We ran r²SCAN on Cu_Ga at the As core of the vacancy-type Frank partial in gallium(III) arsenide [#216] (b = 1/3⟨111⟩, line direction ⟨110⟩, stacking fault on (111), lowest-energy core structure found, one defect per 16.0 Å of dislocation line) and found that its nearest-neighbour distance of Cu in the bulk, charge state -2 is 2.35 angstrom and its net charge on the copper atom from Löwdin population analysis, for the bulk defect with total charge -2 is 0.74 e.
We ran PBEsol on the band of the N-C stretch of CH2 bonded to C and N (mixed with the rock of CH3 bonded to N; the higher in wavenumber of 2 such; one mode per cell) at the reacting site after the step Ge-H* + Hf(NEtMe)4 → Ge-Hf(NEtMe)3* + HNEtMe on H/Ge(100)-(2×1) at 1 ML coverage (one H on each dimerized Ge) (supercell cross-section 1.3 nm²) (remark: not checked against measurements; the product may have lower forms) and found that its IR intensity per cell from the dynamic dipole normal to the surface is 17 km/mol.
We ran r2SCAN on r2SCAN+rVV10 geometries on an S atom (in F4S, which has no bond to the surface; bonded to 4 F) of reacted SF6 (split into F4S (with no bond to the surface) and 2 × F (on Si)) on F/Si(100)-(2×1) (1 ML, one F per dimer atom) (adsorbed at a surface density of 0.85 × 10¹⁴ per cm²) (remark: other products may be lower; less sure, as electrons probably drifted into a level that the hole pulls down; a charge-transfer final state, so the main line may lie higher) and found that its QTAIM charge of S in the presence of the core hole, including the hole's charge is 2.11 e and its Bader electrons gained by the adsorbate upon core-hole creation (overestimates the charge transfer) is 0.50.
When an In atom (bonded to 5 O; to 6 O without the defect; 3.79 Å from the defect) at an O vacancy holding two H (charge 0; as two H on metals; the missing O was bonded to 2 In and 2 Ga; nearest metals Ga at 1.6 Å, Ga at 1.9 Å, In at 2.9 Å, In at 3.4 Å and In at 3.5 Å) in amorphous In-Ga-Zn oxide (In:Ga:Zn = 3:2:1) is calculated with LAK on r2SCAN geometries (remark: such values missed their lab check, which had only other elements; a learned potential made the glass; includes a lasting rearrangement of the glass), the ¹¹⁵In nuclear quadrupole coupling constant (C_Q) is 255 MHz.
When the product complex of the gas-phase reaction CoCp2 + SiCl(OSiH3)3 → CoCpCl + Si(OSiH3)3(cyclo[CHCHCHCHCH]) (doublet; second reactant: a molecular model of a chloride; surface modeled: silica) is calculated with ωB97M-V//ωB97X-D3(BJ) (remark: not checked against measurements), the ΔH(298 K) relative to separated reactants is 50.1 kJ/mol.
When the reactant complex of the gas-phase ligand exchange Cu(acac)2 + Al(CH3)3 → Cu(acac)(CH3) + Al(acac)(CH3)2 (doublet; acac: acetylacetonate) is calculated with ωB97M-V//ωB97X-D3(BJ) (remark: not checked against measurements), the ΔH(298 K) relative to separated reactants is -94.2 kJ/mol.
When tetragonal (P42/nmc) HfO2 with Lu on 6.25% of the cation sites and compensating vacancies on 1.56% of the O sites (clamped to the polar phase's (001) plane at -2% biaxial strain, in its own lowest orientation, one quasi-random Hf30Lu2O63 cell) is calculated with HSE06 on r2SCAN+rVV10 geometries (remark: the same calculation in r2SCAN+rVV10 missed its lab check), the energy relative to the polar orthorhombic Pca2_1 film is 32.1 meV per formula unit.
We ran r²SCAN on a Ga atom (bonded to 5 O; to 4 O without the defect; 2.52 Å from the defect) at interstitial H (charge -1; as a hydroxyl; nearest metals Ga at 2.3 Å, Zn at 2.4 Å, Ga at 2.5 Å, Ga at 2.5 Å and Zn at 2.7 Å) in amorphous oxide of Ga and Zn in the atomic ratio 2:1 (remark: such values missed their lab check; a learned potential made the glass; metals trap two of the electrons; includes a lasting rearrangement of the glass) and found that its ⁷¹Ga NMR quadrupolar coupling parameter C_Q is -15.9 MHz and its EFG asymmetry parameter η is 0.53.
We ran rev-vdW-DF2 on solid Ce(C13H32N3Si2)2(C6H16NSi) (C13H32N3Si2 has SMILES CC(C)N=C([N-]C(C)C)N([Si](C)(C)C)[Si](C)(C)C, C6H16NSi has SMILES CC(C)[N-][Si](C)(C)C) (4 formula units per primitive cell of the P21/c molecular crystal) and found that its d_avg(Ce–N) is 2.484 angstrom, its shortest intermolecular d(H···H) is 2.01 angstrom, its closest intermolecular C···H contact is 2.79 angstrom and its shortest intermolecular d(C···C) is 3.61 angstrom.
When an In atom (bonded to 6 O; to 5 O without the defect; 3.65 Å from the defect) at interstitial H (charge +1; as a hydroxyl; nearest metals Ga at 2.3 Å, Ga at 2.5 Å, In at 2.7 Å, In at 2.8 Å and Ga at 3.3 Å) in amorphous oxide of In and Ga in the atomic ratio 1:1 is calculated with HSE06 on r2SCAN geometries (remark: such values missed their lab check, which had only other elements; a learned potential made the glass; includes a lasting rearrangement of the glass), the ¹¹⁵In nuclear quadrupole coupling constant (C_Q) is -307 MHz.
We ran LAK on r2SCAN geometries on an H atom (neighbours Ga at 1.51 Å (which has 3 O), In at 2.17 Å (6 O); nearest O at 2.13 and 2.40 Å) at an O vacancy with one H 3.3 Å away (charge 0; as H on metal; the missing O was bonded to 3 Ga; the metals nearest to the vacant site are Ga at 1.4 Å, Ga at 1.8 Å, Ga at 2.2 Å, Ga at 3.2 Å and Ga at 3.6 Å) in amorphous In-Ga oxide (In:Ga = 1:5) (remark: a learned potential made the glass; this form is never the stable one in HSE06) and found that its l = 0 component of the spin population in the atom's PAW augmentation sphere is 0.002 electrons.
When pentamolybdenum trisilicide [#140] (W5Si3 structure, under uniaxial tensile stress along [110]) is calculated with PBEsol (remark: not checked against measurements; in r2SCAN an instability sets in before the peak), the ε_eng at peak tensile stress is 20 %.
We ran rev-vdW-DF2 on the reaction CH3C(O)CHC(CH2)O* → CH2C(O)CHC(CH2)O* + H* on Sc/Si-terminated ScSi(010) (axes c < a < b) (remark: this method missed its lab check) and found that its activation energy from the adsorbed reactant is 0.77 eV.
When a random O atom in amorphous In-Ga-Zn oxide (In:Ga:Zn = 2:1:1) (defect-free) is calculated with r2SCAN with half a core hole (remark: such values missed their lab check; a learned potential made the glass), the mean O K-edge absorption onset over the 5 sites bonded to 1 In, 1 Ga and 1 Zn (cross-section threshold 0.25 Mb, 1 eV broadening, calibrated to the measured ZnO peak) is 531.63 eV, the E_centroid (O K-edge XAS, 528–548 eV, 1 eV broadening, calibrated to expt. ZnO peak, avg. of 64 sites) is 538.66 eV, the center of gravity of the O K-edge absorption spectrum between 528 and 548 eV (broadened by 1 eV, calibrated against the measured peak of ZnO, lowest of 64 sites) is 538.00 eV, the center of gravity of the O K-edge absorption spectrum between 528 and 548 eV (broadened by 1 eV, calibrated against the measured peak of ZnO, highest of 64 sites) is 539.37 eV, the site-to-site variation (1σ) in the O K-edge XAS centroid energy across 64 sites is 0.30 eV and the O K-edge XAS centroid (528–548 eV, 1 eV broadening, calibrated to the measured ZnO peak), averaged over the 7 sites bonded to 2 In and 1 Ga is 538.88 eV.
We ran r2SCAN ΔSCF on P on Si's site next to interstitial H in ZrSiO4 [I41/amd] (charge 0, atom: P with 1 H at 1.39 Å and 4 O at 1.61 to 1.67 Å, part of the defect) (remark: such values missed their lab check, which had only other elements) and found that its P 2p XPS chemical shift vs. P on the Si site (q = +1) is -1.38 eV, its P 2p BE shift due to initial-state effects, relative to the P-on-Si defect at q = +1 is -0.99 eV and its final-state contribution to the P 2p core-level shift relative to P on the Si site in charge state +1 is -0.39 eV.
We ran r²SCAN on substitutional Ta on the Al site at the Σ3 (112)[1-10] symmetric tilt grain boundary of CsCl-type IrAl (Al substitutional site, 1.3 Å off the boundary plane, 1 solute/0.88 nm²) (remark: not checked against measurements) and found that its ΔE_seg from a substitutional site in bulk IrAl (negative = attractive) is -0.51 eV.
We ran HSE06 on a lanthanum–copper defect pair (La_Al–Cu_i) in sapphire (aluminium oxide) (charge +3, spin 1, about C1 symmetry, nucleus: La with 9 O at 2.12 to 2.89 Å, part of the defect, 4.09 Å from the atom with the most spin) and found that its spin density integrated over the atom's Voronoi cell is 0.003 electrons and its l = 1 component of the spin population in the atom's PAW sphere is 0.002 electrons.
We ran r²SCAN on an O vacancy near the interface of SiO2 on Si0.75Ge0.25(001) strained to Si (2.0 Å into the amorphous SiO2 from interface 1, total charge 0, reaction: Si-Si + NH3 → Si-NH2 + H-Si) (remark: one path at one site in one model; an end point may not be fully relaxed; may include a change elsewhere in the stack; the path dips below its end; not checked against measurements) and found that its final-state energy relative to the isolated neutral site and gas-phase NH3 is -0.19 eV.
We ran r²SCAN on Pb-doped Σ9 (114)[1-10] symmetric tilt grain boundary in bcc Mo (Mo substitutional site, 1.9 Å off the boundary plane, 1 solute/0.84 nm²) (remark: this method missed its lab check) and found that its ΔE_seg (bulk Mo substitutional reference, negative = exothermic segregation) is -0.96 eV.
We ran HSE06 on O on N's site next to a vacancy of B in h-BN [P63/mmc] (at the measured lattice, charge -1, C2v symmetry) and found that its average distance between the defect O atom and 2 neighboring B atoms is 1.366 angstrom.
We ran harmonic transition-state theory on optB88-vdW//rev-vdW-DF2 on the elementary step cyclo[CH(CH2CH3)CH2CH2CH2CH2]* → cyclo[C(CH2CH3)CH2CH2CH2CH2]* + H* on the Rh(100) surface (remark: the same calculation in rev-vdW-DF2 missed its lab check on barriers) and found that its log10(kf/s⁻¹) at 200 °C is 5.9, its log10(kf/s⁻¹) at 300 °C is 7.0, its log10(kf/s⁻¹) at 400 °C is 7.9, its log10 of the backward rate constant in site⁻¹ s⁻¹ at 300 °C and unit coverages is 7.6 and its log10 of the reaction probability per incident gas molecule at 300 °C is -0.7.
We ran LC-ωPBE-D3(BJ)/SMD//B3LYP-D4 on SiH(GeH3)(OH)–GeH3 + H3O⁺(aq) (Si–Ge acid hydrolysis, SiGe cluster model) (direct mechanism with no adduct intermediate, 3 additional explicit waters, etchant concentration 1 mol/L) (remark: this method missed its lab check; the change with temperature is unreliable; probably too high, as the hydronium must stay beside the bond; ωB97M-V's barriers for Ge and SiGe are far above those from measured etch rates) and found that its log10 of the Eyring rate constant per bond (s⁻¹) at 80 °C and 1 M etchant is -11.4 and its log10 of the Eyring rate constant per bond (s⁻¹) at 160 °C and 1 M etchant is -8.9.
When Ni_3 on OH-covered monoclinic HfO2(-111) (terminal OH: 2.3 nm⁻², bridging OH: 2.3 nm⁻²) (unreacted on the surface) is calculated with r2SCAN+rVV10 (remark: this method missed its lab check; rests on an intact structure that is metastable against reacting with the surface), the E_upright/heaped − E_flat is 0.35 eV.
When Ca interstitial in hydrogenated amorphous silicon (a-Si:H, 10 at.% H) (q = +2, EF = Eg/2 above the VBM, average of the lowest-energy sites of all cells) is calculated with HSE06 on r2SCAN geometries (remark: not checked against measurements; a learned potential made the glass; the glass settled further in some cells), the insertion energy relative to an isolated Ca atom is -2.98 eV.